Computed values

- PrAlGe (001) [I4$_{1}$md, no. 109], a half layer of Al termination above Pr: r2SCAN meta-GGA work function 3.8 eV